RbTlClF in P3m1 by r²SCAN+rVV10 -> electron effective mass m* 1.00 m_e
Tl2Hg(SeO3)2 in R-3m by r2SCAN -> electron effective mass m* 0.76 m_e
Y6Bi5Te in C2/m by r²SCAN+rVV10 -> 11 component of the elastic stiffness tensor in Voigt notation 110 GPa, 12 component of the elastic stiffness tensor in Voigt notation 30.8 GPa, 13 component of the elastic stiffness tensor in Voigt notation 44.2 GPa, 22 component of the elastic stiffness tensor in Voigt notation 110 GPa, 23 component of the elastic stiffness tensor in Voigt notation 44.1 GPa, 33 component of the elastic stiffness tensor in Voigt notation 96.5 GPa
Y4Ru2Au in R-3m by r2SCAN -> computed band gap 0.0 eV
Li2CoF4 in C2/m by HSE06 -> computed min. direct gap 4.93 eV
La4NiPt3 in Pmm2 by r2SCAN -> absorption cross section per particle volume (C_abs/V) for a small sphere immersed in water, 400 to 700 nm 17 μm²/μm³, absorption cross section per particle volume (C_abs/V) for a small sphere immersed in water, 700 to 1350 nm 8.1 μm²/μm³
Ca2AgGa3 in Cm by r2SCAN -> electronic DOS at the Fermi energy 0.42 per eV per atom
V4SnC2As in P-6m2 by r2SCAN -> density of states at the Fermi level with spin-orbit coupling 0.53 per eV per atom
SrRuO3 in P63mc by r2SCAN -> average net Bader charge per Sr atom 1.67 e, average net Bader charge per Ru atom 1.65 e, average net Bader charge per O atom -1.11 e
TiMo2S4 in C2/m by r2SCAN -> intraband plasma frequency 1.01 eV, square root of the mean-square Fermi velocity 1.79 ×10⁵ m/s, bulk resistivity × electron mean free path 92.8 ×10⁻¹⁶ Ω m², smallest intraband plasma frequency 0.60 eV, maximum Drude plasma frequency 1.28 eV, ρλ product along the best axis 61.5 ×10⁻¹⁶ Ω m²
SrCaCuGe2Si in Fmmm by r2SCAN -> Sr 4d partial density of states at the Fermi level per eV per Sr atom 0.22, Ca 3d partial density of states at the Fermi level per eV per Ca atom 0.13, Cu 3d partial density of states at the Fermi level per eV per Cu atom 0.035, Ge 4s partial density of states at the Fermi level per eV per Ge atom 0.003, Ge 4p partial density of states at the Fermi level per eV per Ge atom 0.15, Si 3p partial density of states at the Fermi level per eV per Si atom 0.11
NaAu3ZrSe4 in P-43m by r²SCAN+rVV10 -> distance between the nearest zirconium and selenium atoms 2.56 Å, distance between the nearest gold and selenium atoms 2.64 Å, distance between the nearest sodium and selenium atoms 2.80 Å